{"compound": "BaSrHg2Sb2", "space_group": "#164", "system": "under 2 GPa", "method": "SOGGA", "electronic density of states near the Fermi level (within about 0.2 eV) [states/eV per atom]": 0.336}